DFT results

Compound & Space group & Case & Theory & Static dielectric constant εs (AMSET input) & Effective PO phonon energy ħω_PO [meV] \\
\hline
corundum-type Mg4Ta2O9 & P-3c1 & temperature: 300, bands: hse06, carriers: holes, doping: 19 & phonons at Γ and the response to a field (r2SCAN) & 11.8 & 79 \\
GeI2La2 & R-3m & temperature: 300, bands: hse06, carriers: holes, doping: 19 & phonons at Γ and the response to a field (r2SCAN+rVV10) & 25.8 & 21 \\
Cu3PdTaTe4 & P-43m & temperature: 300, bands: hse06, carriers: holes, doping: 19 & phonons at Γ and the response to a field (r2SCAN) & 12.8 & 11 \\
NaS2Sc & P6_3/mmc & temperature: 300, bands: hse06, carriers: holes, doping: 19 & phonons at Γ and the response to a field (r2SCAN) & 14.4 & 43 \\
Pd3Rb2S4 & Fddd & - & phonons at Γ and the response to a field (r2SCAN) & 9.5 & 12 \\
thulium oxyselenide & P-3m1 & temperature: 300, carriers: holes, doping: 19 & phonons at Γ and the response to a field (PBEsol) & 13.6 & 47 \\
KN2Nb & Pna2_1 & - & phonons at Γ and the response to a field (r2SCAN) & 14.0 & 70 \\
LiCoS2 & P-3m1 & temperature: 300, bands: hse06, carriers: holes, doping: 19 & phonons at Γ and the response to a field (r2SCAN) & 15.5 & 45 \\
Ga2MgTe4 & P-42m & temperature: 300, carriers: electrons, doping: 19 & phonons at Γ and the response to a field (r2SCAN+rVV10) & 10.6 & 25 \\
Sm2O2S & P-3m1 & temperature: 300, carriers: holes, doping: 19 & phonons at Γ and the response to a field (PBEsol) & 13.8 & 54 \\
GaPN2 & Pc & temperature: 300, bands: hse06, carriers: holes, doping: 19 & phonons at Γ and the response to a field (r2SCAN) & 9.5 & 68 \\
BeS2Zn & I-42d & temperature: 300, bands: hse06, carriers: holes, doping: 19 & phonons at Γ and the response to a field (r2SCAN) & 8.0 & 49 \\